First-principles data

- Al$_2$SeSCl$_2$ in Pm, +1.2% uniaxial strain along [010]: MN12-SX (remark: doubtful) hole mass (harmonic mean over directions) 2.044 m_e